a-InGaZnO (In:Ga:Zn = 2:2:1), Ga atom (neighbours O at 1.88, 1.90, 1.97 and 2.12 Å; H at 1.66 Å; nearest metal Zn at 2.74 Å; 1.66 Å from the defect) at interstitial H (charge -1; as H on metal; nearest metals Ga at 1.7 Å, Zn at 1.8 Å, Zn at 2.7 Å, Ga at 3.0 Å and Ga at 3.1 Å) / LAK on r2SCAN geometries (remark: such values missed their lab check; a learned potential made the glass; usually not the lowest form at this charge) / gallium-71 quadrupolar coupling C_Q -23.1 MHz / asymmetry parameter of the nuclear quadrupole interaction 0.83
isolated neutral Ca–Ge atom pair, putative electronic ground state / scalar-relativistic r2SCAN / relative energy E_rel of the second-lowest vs. the lowest electronic configuration found at 0.5 Å 0.26 eV / relative energy E_rel of the second-lowest vs. the lowest electronic configuration found at 0.8 Å 0.60 eV / relative energy E_rel of the second-lowest vs. the lowest electronic configuration found at 0.9 Å 0.15 eV / relative energy E_rel of the second-lowest vs. the lowest electronic configuration found at 1 Å 0.92 eV / relative energy E_rel of the second-lowest vs. the lowest electronic configuration found at 1.8 Å 0.44 eV / relative energy E_rel of the second-lowest vs. the lowest electronic configuration found at 2 Å 0.29 eV
V_O defect in amorphous InGaZnO4, site-averaged / HISS + transition-state theory with r2SCAN prefactors (remark: a learned potential made the glass; not checked against measurements) / log10 of the vacancy hop rate (s⁻¹), lowest-barrier hop, charge state +2, 100 °C 3.6 / log10 of the vacancy hop rate (s⁻¹), lowest-barrier hop, charge state +2, 250 °C 6.3 / log10 of the vacancy hop rate (s⁻¹), lowest-barrier hop, charge state +2, 400 °C 7.9
Ru(0001), with a quarter layer of O in hcp hollows (2×2), surface O atom (bonded to H and 2 Ru; 0.5 Å above the adsorbate-free surface's top heavy atom) beside the adsorbed product of the step H2S → SH* + H* (H2S dissociates at a bond to H), coverage 0.99 per nm² / RPBE ΔSCF on r2SCAN+rVV10 geometries (remark: the product may have lower forms) / O 1s core-level binding energy relative to E_F (calibrated against one experimental peak) 530.68 eV
gas-phase electron-impact dissociative ionization e + MoCl2(CO) → MoCl2⁺ + CO + 2e / r2SCAN-D4//ωB97X-D3(BJ) (remark: not checked against measurements; a ground state's spin is unsure) / E_th (thermochemical, 0 K) 9.83 eV
O interstitial in amorphous In-Ga-O (In:Ga = 3:1), peroxo species when q = 0, r(O–In) = 2.23, 2.24 Å and, for the partner atom, r(O′–In) = 2.07, 2.17 Å / HISS (remark: a learned potential made the glass; not checked against measurements, and a related check on crystals missed; a single hole may be bound too weakly; one site in one model) / U_eff -1.19 eV
HfO2 in the tetragonal P42/nmc phase with 3.12% indium and 3.12% tantalum substitution on the cation sublattice, zero pressure, one Hf30InTaO64 SQS / r2SCAN+rVV10 (remark: this method missed its lab check; the cell is held, and may deform if free; linear only in small fields; functionals disagree widely) / tr(ε^S)/3 (static, relative) 115.5 / ε_min^S (static, smallest principal value) 17.3 / intermediate principal static κ at fixed strain 95.9 / largest principal static dielectric constant at fixed strain 233.3
methylated silica glass (SiCOH) with equal numbers of methyl groups and Si atoms (simulation cell Si22C22O33H66), one He atom / rev-vdW-DF2 on r2SCAN+rVV10 geometries (remark: not checked against measurements; the glass is a bond-switching model) / energy of solution at the energetically preferred site (w.r.t. the free gas, negative means bound, median of 5 model cells) -0.04 eV
organosilicate glass (SiCOH) with CH3/Si = 1/3 (Si30C10O55H30 model), one CO molecule, in the limiting constriction of one cell, whose centre lies 0.71 Å from the nearest atom of the undistorted network, shortest contact 2.41 Å for C···H / r2SCAN on r2SCAN+rVV10 geometries (remark: not checked against measurements; the glass is a bond-switching model; the gas only turns or shifts at the saddle; a lower path may be missing) / energy barrier for permeation from the gas phase to the highest saddle point on the most favourable path through the glass 0.70 eV / energy barrier for diffusion along the easiest path through the glass (highest point minus lowest-energy site) 0.76 eV
an adatom of S on free-standing monolayer MoS2 (2H) under 2% biaxial tension / rev-vdW-DF2 (remark: not checked against measurements) / binding energy of the free neutral atom to the sheet (positive if bound) 2.14 eV
unsupported (100) nanosheet comprising 6 cationic layers of orthorhombic Pbcn-Hf0.5Zr0.5O2, (hkl) in the 4.9 × 5.7 × 5.2 Å cell setting, Hf/Zr ordered in alternate planes, in-plane ε_xx = ε_yy = -3%, no adsorbates / r2SCAN+rVV10 (remark: not checked against measurements; the film left that phase as it relaxed, and what it became depends on the search) / excess normal force per unit width per face along the 5.05 Å cell edge (positive in tension) 2.06 N/m / surface excess stress per side of the slab, at right angles to the 5.05 Å cell axis (negative if compressive) 8.26 N/m / absolute excess shear stress per surface along the 5.05 Å lattice vector 0.20 N/m
first transition state in the aqueous cleavage of the In-O bond of In(OH)2(H2O)-OIn(OH)2(H2O) (a cluster model of In2O3) by H2O2 (keeping its O-O bond), 3 further explicit waters, etchant at 1 mol/L, a path on which the metal first binds the new group; at this point: In-O forms / B3LYP-D4/C-PCM / In–O(leaving group) distance 2.147 Å / imaginary frequency magnitude 87 cm^-1 / bond-forming In–O distance 3.203 Å / angle between the incoming and leaving groups at the reaction center 74 deg
polar orthorhombic (Pca21) HfO2 with Al on 6.25% of the cation sites and compensating vacancies on 1.56% of the O sites, (001) film at 0% biaxial strain, one quasi-random Hf30Al2O63 cell, uniform polarization reversal with the polar and spacer layers swapping roles / r2SCAN+rVV10 / mean anion shift relative to the cation sublattice 0.464 Å / Z* of an anion averaged over its travel -1.95 e
AlN, Al-site Mg (Mg(Al)), charge 0, spin 1/2, about C3v symmetry, nucleus: Al with 4 N at 1.84 to 1.91 Å, 3.78 Å from the atom with the most spin, mean of 6 alike / HSE (remark: the isotropic part lacks core polarization) / smallest-magnitude principal value of the ²⁷Al hyperfine tensor -1.02 MHz / intermediate-magnitude principal value of the ²⁷Al hyperfine tensor -1.84 MHz / principal ²⁷Al hyperfine coupling of largest magnitude -1.89 MHz
quartz-type GeO2, Ge-site Ti (Ti(Ge)) / r²SCAN (remark: this charge state isn't settled) / closest titanium–oxygen distance, charge state +3 1.77 Å / Ti dopant offset from the lattice site at q = +3 1.29 Å / closest titanium–oxygen distance, charge state +1 1.77 Å / Ti dopant offset from the lattice site at q = +1 0.19 Å / closest titanium–oxygen distance, charge state 0 1.81 Å / Ti dopant offset from the lattice site at q = 0 0.05 Å
breaking of the Ta-O bond in a cluster model of Ta2O5, TaO(OH)2-OTaO(OH)2, on reaction with H2PO4⁻ in the aqueous phase, 3 addl. explicit H2O, 1 M etchant, alt. path (not lowest found), ligand association at the metal first / r2SCAN-D4/SMD//B3LYP-D4 (remark: this method missed its lab check; rough, as a constrained structure stands in for a saddle; the metal has fewer neighbors than in many solids, so may react far more easily than its film; the metal may hold too few waters; ωB97M-V's barriers on metals are below measured ones; forms with a further bridge, which can be much lower, were left out) / largest free energy barrier at 25 °C measured from the reactants or any preceding minimum 68.1 kJ/mol